First-principles data

GaN2Sc (R-3m, #166) by DFT-PBE (remark: doubtful: it includes the strain energy of another functional's geometry) → ΔE relative to the P4/mmm configuration -47.91 meV atom⁻¹
N2NbZr (R-3m, #166) by DFT-PBEsol (remark: doubtful) → ΔE relative to the P4/mmm configuration -25.74 meV atom⁻¹
Mg4SSeTe2 (Imm2) by DFT (LDA) (remark: doubtful: it includes the strain energy of another functional's geometry) → ΔE relative to the P4/mmm configuration -20.76 meV atom⁻¹
N2ScY (Imma, #74) by DFT-PBEsol → ΔE relative to the P4/mmm configuration -17.83 meV atom⁻¹
N4Ti3Zr (I4/mmm, #139) by PET-OMAD-S (machine-learned potential) → ΔE relative to the P4/mmm configuration 5.255 meV atom⁻¹
BrClLi2 (Fd-3m, #227) by LAK (remark: doubtful: it includes the strain energy of another functional's geometry) → ΔE relative to the P4/mmm configuration -4.763 meV atom⁻¹
AlGaN4Sc2 (I4/mmm, #139) by DFT-r2SCAN (remark: doubtful: it includes the strain energy of another functional's geometry) → ΔE relative to the P4/mmm configuration -43.56 meV atom⁻¹